First-principles data

According to r2SCAN, cleavage through a sheet of W on Al sites in the (111) plane of Al [Fm-3m] (3.63 W per nm² or 1 per 4 primitive cells of the plane, neutral cell, cut between atomic planes 2.30 Å apart) (remark: not checked against measurements) has a change in work of separation per W solute atom vs. the undoped crystal, without surface relaxation of 0.76 eV, a σ_max of the rigid traction–separation curve of 16.9 GPa and a peak traction change Δσ_max/σ_max,0 relative to the pure crystal of 24.4 %.